Computed values

HgGeSe(100) [P2_1/m], 3.9 Å thick film
functional: PBEsol
surface energy: 0.24 J/m²

Ta-Nb-Pt compound Ta5Nb4Pt [P4/mmm], (110) facet, 9.3 Å thick film
functional: PET-OMat-S (machine-learned potential)
surface energy: 2.10 J/m²

Ga2AlAs3 [P31m], (10-10) surface, 18.0 Å film
functional: PBEsol
surface energy: 0.69 J/m²

Mg-Y-Ni-Cu compound MgYNiCu [F-43m], (110) facet, 11.4 Å thick film
functional: WC
remark: doubtful: it includes the strain energy of another functional's geometry
surface energy: 1.18 J/m²

HfTiTaPd [P4mm], (110) surface, 11.4 Å film
functional: LDA
remark: doubtful: it includes the strain energy of another functional's geometry
surface energy: 2.46 J/m²

Nb-V-Ga compound Nb4VGa3 [I4/mcm], (100) facet, 10.1 Å thick film
functional: MACE-MPA-0 (machine-learned potential)
surface energy: 2.15 J/m²

zirconium iron silicide (Zr2Fe3Si) [P6_3/mmc], (10-10) facet, 4.3 Å thick film
functional: PBEsol+SOC
remark: doubtful: it includes the strain energy of another functional's geometry
surface energy: 2.60 J/m²

Sc5Si2Te2 [Cmce], (110) surface, 12.9 Å film
functional: HSE12
remark: doubtful: it includes the strain energy of another functional's geometry
surface energy: 1.33 J/m²

L12 UIr3(111), 11.6 Å thick film
functional: r2SCAN
surface energy: 2.22 J/m²

NbWAl6 [C2/m], (010) surface, 3.9 Å film
functional: PET-OMat-S (machine-learned potential)
surface energy: 1.79 J/m²

hafnium zirconium titanium nitride (Hf2ZrTiN2) [Amm2], (010) facet, 7.5 Å thick film
functional: r2SCAN
surface energy: 2.44 J/m²

Y3Sc7 [C2/m], (010) surface, 7.0 Å film
functional: r2SCAN
surface energy: 1.13 J/m²

cobalt nickel oxide (Co3Ni2O8) [C2/m], (100) facet, 8.9 Å thick film
functional: r2SCAN
surface energy: 0.96 J/m²

Pd-Zn-In compound Pd6ZnIn5 [C2/m], (010) facet, 13.7 Å thick film
functional: MACE-MPA-0 (machine-learned potential)
surface energy: 0.64 J/m²

Mg-Ga-Sn compound Mg4GaSn [P4/mmm], (101) facet, 11.4 Å thick film
functional: HISS
remark: doubtful: it includes the strain energy of another functional's geometry
surface energy: 0.60 J/m²

Sc3NiZn2 [Cmmm], (100) surface, 11.6 Å film
functional: r2SCAN
surface energy: 1.33 J/m²

La-Sc-In compound LaScIn [P4/nmm], (001) facet, 7.8 Å thick film
functional: PET-OMAD-S (machine-learned potential)
surface energy: 0.51 J/m²

Pb4SnSe4Te(010) [Cm], 8.7 Å thick film
functional: PET-OMat-S (machine-learned potential)
surface energy: 0.21 J/m²

indium aluminum nitride (In4AlN5) [I-4m2], (100) facet, 5.1 Å thick film
functional: HSE12
remark: doubtful: it includes the strain energy of another functional's geometry
surface energy: 1.70 J/m²

ScIrGa [Pnma], (100) surface, 9.5 Å film
functional: PBEsol
surface energy: 1.62 J/m²

AlSiCN(11-20) [P3m1], 9.3 Å thick film
functional: PET-OMat-S (machine-learned potential)
surface energy: 2.41 J/m²

magnesium palladium arsenide (MgPd2As) [Pnma], (001) facet, 11.2 Å thick film
functional: r2SCAN
surface energy: 1.00 J/m²

La5AuSn2 [Pbam], (010) surface, 12.8 Å film
functional: CHGNet 0.3.0 (machine-learned potential)
surface energy: 0.62 J/m²

barium calcium zinc arsenide (BaCaZnAs2) [Cmc2_1], (110) facet, 16.7 Å thick film
functional: PET-OMat-S (machine-learned potential)
surface energy: 0.72 J/m²

Fe-Co-Ni compound FeCoNi2 [P-3m1], (10-10) facet, 6.4 Å thick film
functional: SevenNet-0 (machine-learned potential)
surface energy: 1.89 J/m²

sodium gallium iodide (Na3GaI4) [I4/mmm], (100) facet, 9.6 Å thick film
functional: PBEsol
surface energy: 0.12 J/m²

Co-Cu-Al compound CoCuAl [P2_1/m], (100) facet, 3.8 Å thick film
functional: r2SCAN
surface energy: 1.88 J/m²

Ag-Al compound Ag4Al7 [C2/m], (001) facet, 13.1 Å thick film
functional: HSE12s
remark: doubtful: it includes the strain energy of another functional's geometry
surface energy: 1.02 J/m²

Al2BAs3(100) [Imm2], 11.2 Å thick film
functional: LDA
surface energy: 0.88 J/m²

Cr-Co compound CrCo2 [Cmcm], (010) facet, 12.8 Å thick film
functional: r2SCAN
remark: doubtful
surface energy: 2.32 J/m²

Zr-Ag compound ZrAg2 [I4/mmm], (100) facet, 5.3 Å thick film
functional: HSEsol
remark: doubtful: it includes the strain energy of another functional's geometry
surface energy: 1.71 J/m²

RbGeO6I(11-20) [P312], 5.1 Å thick film
functional: HSE06
surface energy: 0.69 J/m²